DFT results

hcp Hf (P63/mmc), (0001) surface, 12.5 Å film by PET-OMat-S (machine-learned potential) -> E_surf 1.84 J/m^2
GaScMg (P6₃/mmc, no. 194), (101̄0)-oriented surface, 4.1 Å film by HSE12s (remark: doubtful: it includes the strain energy of another functional's geometry) -> E_surf 1.55 J/m^2